Computed values

Task: estimate the BEEF-vdW result for SnGe₆Si [R3m].
Answer: density of states N(E) averaged over approximately EF ± 0.4 eV 0.047 states/eV per atom

Task: estimate the PBEsol result for the (110) surface plane of YRhGe [Pnma] (d_slab = 3.6 Å).
Answer: work function φ 3.17 eV

Task: estimate the PBEsol result for the (100) surface plane of NbWMo₂ [Immm] (d_slab = 9.5 Å).
Answer: density of states N(E) averaged over approximately EF ± 0.2 eV 1.046 states/eV per atom

Q: What does r²SCAN give for the (112̄0) surface plane of In₂Al₃P₅ [R3m] (d_slab = 6.0 Å)?
A: The E_vac − E_CBM is 4.91 eV.

Q: What does MACE-MPA-0 (machine-learned potential) give for the (100) surface plane of MnNiCu₂ [I4/mmm] (d_slab = 7.0 Å)?
A: The γ_surf is 1.70 J/m^2.

Task: estimate the r²SCAN result for the (100) surface plane of alpha-V₂O₅ (d_slab = 5.3 Å).
Answer: γ_surf 0.36 J/m^2

Task: estimate the MACE-MPA-0 (machine-learned potential) result for the (101) surface of Rh4Pt5Zn [P4/mmm] (10.8 Å film).
Answer: γ_surf 1.99 J/m^2

Q: What does r²SCAN give for a neutral Ga vacancy (site 5 of 8) in Ga8P5Sb3 [Pm] (32-atom cell, from the pure elements) (remark: doubtful)?
A: The energy of formation is 3.44 eV.

Q: What does r²SCAN give for Fe4NiAl5 [P4/mmm] (remark: doubtful: it relaxed to a cell whose proportions differ from the given one's by over 8%)?
A: The calculated band gap is 0.00 eV.

Q: What does r²SCAN give for the (112̄0) surface plane of Ru₂Ir₂Co [R3m] (d_slab = 9.3 Å)?
A: The calculated band gap is 0.00 eV.

Q: What does HSE06 give for a selenium-on-tin substitution in chalcopyrite ZnSnP₂ [I4̄2d] (on 1 of 10 sublattice sites)?
A: The calculated largest spacing between adjacent energy levels near the Fermi level is 1.228 eV and the calculated highest occupied to lowest unoccupied eigenvalue gap is 1.228 eV.
Measurements on undoped ZnSnP2 (I-42d) find a band gap of 1.45 eV (298 K).

Task: estimate the r2SCAN+D3(BJ) result for Zr4N3 [I4/mmm].
Answer: density of states N(E) averaged over approximately EF ± 0.2 eV 0.466 states/eV per atom

Q: What does PBEsol give for a neutral indium-site vacancy in a sheet of InSbSSe₂ (35-atom supercell, referenced to the pure elements) (remark: doubtful: the cells may differ in a second way, such as a distortion that only some of them made, so their differences needn't come from the stated change)?
A: The energy of formation is 3.90 eV.

Q: What does WC give for La substituting for Sr in Sr2RuAlO6 [Fm-3m] (1 in 8) (remark: not the ground state)?
A: The calculated highest occupied to lowest unoccupied eigenvalue gap is 0.000 eV.

Task: estimate the vdW-DF-C09 result for Ca₂SCl₂ [R3̄m].
Answer: GH 17.01 GPa, Young's modulus E in the Hill approximation 42.78 GPa, second-order elastic constant C11 72.60 GPa, second-order elastic constant C12 18.81 GPa, second-order elastic constant C13 15.98 GPa and second-order elastic constant C33 34.75 GPa

Q: What does r2SCAN+SOC give for the (10-11) surface of Ga2Al3 [R-3m] (5.0 Å film) (remark: doubtful)?
A: The density of states N(E) averaged over approximately EF ± 0.2 eV is 0.337 states/eV per atom.